We ran optB88-vdW//rev-vdW-DF2 on the cleavage of adsorbed SiHBr into adsorbed SiBr and one H adatom on the Si-terminated (021) face of TiSi2 in the C49 structure (lattice constants ordered a < c < b) (remark: not checked against measurements) and found that its reaction energy for separately adsorbed reactants and products is -0.37 eV. When the gas-phase dissociative ionization e⁻ + ZnEt(iBu) → Zn(iBu) + C2H5⁺ + 2 e⁻ is calculated with PBE0-D3(BJ)//ωB97X-D3(BJ) (remark: not checked against measurements), the thermochemical reaction threshold ΔE(0 K) is 10.86 eV. We ran hybrid DFT (HSE06) on vacancy–substitutional complex V_Se–Hf_W in a freestanding 2H-WSe2 sheet (remark: such values missed their lab check) and found that its double acceptor level (−/2−) above E_v is 1.57 eV, its double acceptor level (−/2−) below E_c is 0.50 eV and its position of the -1/-2 defect transition level relative to E_vac is -3.90 eV. We ran ωB97M-V//ωB97X-D3(BJ) on the gas-phase dissociation GaH2(NiPr2)⁻ → GaH(NiPr2) + H⁻ (remark: not checked against measurements; the ion is at best metastable) and found that its D(0 K) is 2.67 eV.